Computed values

Compound, Symmetry, Theory, Remark, Result, expt.
Na2NiO2, "Cmc2_1, No. 36", HSE06+D3, -, calculated least direct gap 4.26 eV; density 4.10 g/cm³; energy above competing phases -48 meV/atom, -
scandium(III) selenide, "Fddd, No. 70", DFT-HSE06, -, calculated least direct gap 1.47 eV, band gap 2.13 eV
AgClF, "C2/c, No. 15", DFT-HSE06, -, calculated least direct gap 1.65 eV; density 4.31 g/cm³; energy above competing phases 38 meV/atom, -
CaCdSe2, Pmn21, DFT-HSE06, -, calculated least direct gap 2.67 eV; calculated band gap with spin-orbit coupling 2.56 eV, -
orthorhombic calcium hafnate, -, DFT-HSE06, -, calculated least direct gap 6.17 eV; calculated band gap with spin-orbit coupling 6.11 eV, -
chalcostibite copper antimony disulfide, "Pnma, No. 62", DFT-HSE06, -, calculated least direct gap 1.68 eV, "smallest direct gap 1.6 eV (300 K, optical absorption)"
Cd2SnSiP4, "I-4, No. 82", DFT-r2SCAN, -, calculated least direct gap 1.55 eV, -
Ga3VO7, "R3m, No. 160", DFT-HSE06, -, calculated least direct gap 5.02 eV, -
DyCuOSe, "P4/nmm, No. 129", DFT-HSE06, 4f levels left out, calculated least direct gap 2.40 eV; calculated band gap with spin-orbit coupling 2.33 eV, -
titanite-type CaAlSiO4F, -, r²SCAN0, -, calculated least direct gap 8.58 eV; density 3.49 g/cm³; energy above competing phases -1 meV/atom, -
indium phosphate, "Pnma, No. 62", DFT-HSE06, -, calculated least direct gap 5.05 eV; calculated band gap with spin-orbit coupling 4.88 eV; density 4.64 g/cm³; energy above competing phases -47 meV/atom, "InPO4 (Cmcm): density 4.9 g/cm³; InPO4 (orthorhombic, Cmcm): band gap 4.5 eV"
sodium monophosphide, "P2_12_12_1, No. 19", DFT-HSE06, -, calculated least direct gap 1.63 eV, -
Cu3Ga3SnSe8, "P-4, No. 81", DFT-HSE06, -, calculated least direct gap 1.22 eV, -
BaGa2O3S, "Imm2, No. 44", r²SCANh, -, calculated least direct gap 4.35 eV; calculated band gap with spin-orbit coupling 4.35 eV; density 4.87 g/cm³; energy above competing phases 17 meV/atom, -
MnSc2S4, "Fd-3m, No. 227", DFT-HSE06, -, calculated least direct gap 2.36 eV, -
half-Heusler ErNiBi, F-43m, DFT-HSE06, 4f levels left out, calculated least direct gap 1.17 eV; calculated band gap with spin-orbit coupling 0.23 eV, -
thorium titanate, "C2/m, No. 12", DFT-HSE06, -, calculated least direct gap 4.95 eV, -
Hg2CdTe3, Imm2, HSE06+D3, -, calculated least direct gap 0.57 eV; calculated band gap with spin-orbit coupling 0.27 eV; density 7.41 g/cm³; energy above competing phases 4 meV/atom, -
AgMgGaSe3, Cm, DFT-HSE06, -, calculated least direct gap 1.36 eV, -
cubic calcium nitride, -, DFT-HSE06, -, calculated least direct gap 2.12 eV, "band gap 1.55 eV (α, anti-bixbyite)"
Mg4Ta6O19, I23, DFT-HSE06, -, calculated least direct gap 4.53 eV, -
Ge3SiO8, P3221, DFT-HSE06, -, calculated least direct gap 5.88 eV, -
Ba6HfO8, "Fm-3m, No. 225", DFT-HSE06, -, calculated least direct gap 3.81 eV; calculated band gap with spin-orbit coupling 3.74 eV, -
GdRhTe, "F-43m, No. 216", DFT-HSE06, -, calculated least direct gap 0.98 eV, -